Calculated properties

formula	space group	case	functional	result
InGa3Al2As2Sb4	P1	-1% uniaxial strain along [010]	HSE06 hybrid DFT	calculated direct gap Eg,dir 1.067 eV; strain energy 0.696 meV per atom; stress along the uniaxial loading direction (positive for tension) -0.856 GPa
Bi2CN2O2	P-3m1	+2.4% biaxial strain in the (10-10) plane	HSE06 hybrid DFT	calculated direct gap Eg,dir 3.183 eV; strain energy 8.184 meV per atom; average in-plane stress (σxx + σyy)/2 (tensile > 0) 3.633 GPa
Ga4Al2As3P3	P3m1	-	B3LYP	calculated direct gap Eg,dir 2.372 eV
BaAuAlF6	P312	at 1.5 GPa	HSE06 hybrid DFT	calculated direct gap Eg,dir 3.439 eV